Calculated properties

When Ca2Si (Fm-3m) (ion: Ca, by: vacancy, directions: 3) is calculated with a learned potential (on structures that it relaxed and DFT didn't), the Ca vacancy migration barrier for 3D diffusion (machine-learning potential) is 0.46 eV.